According to r2SCAN meta-GGA, the (311) surface of Cu3Ge (Pm-3m) (4.4 Å film) has a D(E) averaged from about 0.2 eV below to about 0.2 eV above E$_{F}$ of 0.243 states/eV per atom.
According to HSE12s, the Co$_{3}$Zn(11$\bar{2}$0) surface (P$\bar{6}$m2) (t$_{film}$ = 6.3 Å) (remark: doubtful: the cells may be in different spin or electronic states, so their differences needn't come from the stated change) has a D(E) averaged from about 0.2 eV below to about 0.2 eV above E$_{F}$ of 0.186 states/eV per atom, a degree of spin polarisation around E$_{F}$ of 54.87 % and a maximum local spin moment of 2.340 μ_B.